DFT results

TiPd2Te4Se2 [P3m1], sheet, 1 layer / DFT (PBE) / N(E) within ~0.2 eV of EF: 0.515 states/eV per atom
Cu₂Sb (dicopper antimonide), thin (100)-oriented layer, film thickness ~8 Å / r2SCAN meta-GGA / calculated electronic band gap: 0.0 eV
antifluorite diberyllium boride [Fm3̄m], substitutional nickel on the beryllium site, 1 of 32 replaced / DFT (PBE) / N(E) within ~0.4 eV of EF: 0.240 states/eV per atom
tetragonal GeLaO₈SiTa [I4̄m2], (100) facet, film 10.4 angstroms in thickness / SevenNet-l3i5+D3(BJ) (machine-learned potential) / surface energy σ: 0.8 J m⁻²
hexagonal MoS₄Ti [P6̄m2], substitutional indium on the molybdenum site, 1 of 4 replaced / PBE+D3(BJ) / unit cell dimension a: 3.302 Å / unit-cell parameter c: 11.71 Å / mean dopant-site bond length (CN = 6): 2.575 Å / ΔV_atom/V_atom: 3.886 %
hexagonal Cu₂La [P6/mmm], neutral copper vacancy, 36-atom supercell, La-rich conditions / SevenNet-0 (machine-learned potential) / E_form: 0.3 eV
YAl3N4 [Cm] / HSE06@PBE / calculated electronic band gap: 3.6 eV
monoclinic H₄K₂NP [Pm], substitutional barium on the potassium site (14-fold site), 1 of 8 replaced / PET-OMat-S (machine-learned potential) / substitutional energy: -0.9 eV
Nb2CS2, sheet / r2SCAN meta-GGA / WF: 5.8 eV
rhombohedral Ga₂NP [R3m], (112̄0) facet, film 5.3 angstroms in thickness / PBE+D4 (remark: doubtful: it includes the strain energy of another functional's geometry) / surface energy σ: 1.0 J m⁻²
orthorhombic ordered W₀.₅Mo₀.₅O₂ [Cmmm], (010) facet, film 7.0 angstroms in thickness / DFT (PBEsol) / calculated electronic band gap: 0.0 eV
trigonal Pt₆S₅SeTe₆ [P31m] / PBE+D3(BJ) / mean atomic volume: 20 Å³ per atom
TaNbS2Te2 [P-6m2], neutral Te vacancy, 24-atom cell / r²SCAN+D3(BJ)-ATM (remark: doubtful) / N(E) within ~0.4 eV of EF: 0.623 states/eV per atom
trigonal C₅Mo₃NNb₃ [P31m], substitutional bismuth on the niobium site, 16.7% Bi substitution / r2SCAN meta-GGA / unit cell dimension a: 5.263 Å / unit-cell parameter c: 5.764 Å / mean dopant-site bond length (CN = 6): 2.533 Å / ΔV_atom/V_atom: 3.437 %
hexagonal MnSe (manganese(II) selenide) [P6₃/mmc], (101̄0) facet, film 13.1 angstroms in thickness / DFT (PBEsol) (remark: not the ground state) / magnetic moment: 2.0 μ_B/atom
HfTiO4 [P2/c], (001) surface, 10.2 Å film / revPBE / ionisation energy: 5.9 eV